compound	space group	system	functional	result
GeHfO7Sc2	Cm	-	PET-MAD-S 1.6 (machine-learned potential)	average volume per atom 13.5 Å³ per atom
C3Sn2Zn2	R3m	-	PBE	average volume per atom 15.1 Å³ per atom
HfS2	-	sheet, +2% uniaxial strain along a shortest lattice vector	PET-MAD-S 1.6 (machine-learned potential)	energy relative to the unstrained structure 3.332 meV/atom; uniaxial stress as force per unit width (positive for tension) 1.383 N/m
calcite-type CO3Zn	-	-	PBEsol	calculated band-gap energy 3.66 eV
ordered Cs0.5Li0.5PbCl3	P4/mmm	-	PET-OMat-S (machine-learned potential)	average volume per atom 36.8 Å³ per atom
MoSeTe	P-3m1	+1.5% biaxial (0001) strain at constant perpendicular cell length	r²SCAN+rVV10	calculated band-gap energy 0.52 eV
ordered Si0.5Ge0.5	P-3m1	+0.8% biaxial strain parallel to (11-20)	PET-OMat-S (machine-learned potential)	lowest Γ-point phonon frequency excluding acoustic modes (imaginary reported as negative) 85.55 cm-1
CCdSeZr	P3m1	uniaxial strain ε = +1% along [0001]	PBE	mean lateral strain ε_lat -0.162 %